DFT results

Task: estimate the GGA-PBEsol result for PbSnS2 (space group R-3m).
Answer: energy of formation -0.5 eV/atom

Task: estimate the r²SCAN result for InHCl2 (space group R-3m).
Answer: energy of formation -0.7 eV/atom

Task: estimate the PET-OMat-S+D3(BJ) (machine-learned potential) result for InSbTe2Se (space group P21/m).
Answer: energy of formation -0.1 eV/atom

Task: estimate the vdW-DF-cx result for Bi4Se3 (space group R-3m, #166) (remark: doubtful: it includes the strain energy of another functional's geometry).
Answer: energy of formation -0.3 eV/atom

Task: estimate the r²SCAN result for MnScGe (space group P-62m, #189).
Answer: energy of formation -0.7 eV/atom

Task: estimate the LDA result for NaGaGeBrCl5 (space group P1).
Answer: energy of formation -1.3 eV/atom

Q: What does LDA give for NbOIBr (space group P1, #1) (remark: doubtful)?
A: The energy of formation is -1.8 eV/atom.

Task: estimate the LDA result for Al2CF2 (space group P-3m1, #164).
Answer: energy of formation -1.9 eV/atom